Computed values

Ba2ScPd4Sb3 (space group P-4m2, No. 115), neutral vacancy on the Ba sublattice, 30-atom cell by optB88-vdW => density of states within about 0.4 eV of the Fermi level 0.584 states/eV per atom